{"compound": "an O vacancy holding one H in amorphous In-Si-Zn oxide (In:Si:Zn = 3:1:2)", "system": "mean over sites", "method": "r²SCAN", "remark": "a learned potential made the glass; not checked against measurements", "reaction energy per H atom for vacancy filling by H2 gas (negative if favourable), vacancy charge 0 empty and +1 filled, EF at the conduction band minimum [eV]": -0.49, "reaction energy per H atom for vacancy filling by H2 gas (negative if favourable), vacancy charge +2 empty and +1 filled, EF at the conduction band minimum [eV]": -0.35}